We ran rev-vdW-DF2 on SiH<sub>2</sub>CH<sub>3</sub> on Cl-precovered (5.7 nm⁻²) Ni-terminated δ-Ni<sub>2</sub>Si(100), b<a<c (1.05 nm² cell) (remark: the layer rearranges into a higher form than its reference, and a lower one may exist) and found that its nearest surface Ni distance from adsorbate Si is 2.29 angstrom, its nearest surface Ni distance from adsorbate H is 1.60 angstrom, its C–H bond length in the adsorbate is 1.10 angstrom, its C–Si bond length in the adsorbate is 1.87 angstrom and its longest Si-H bond length in the adsorbate is 1.69 angstrom.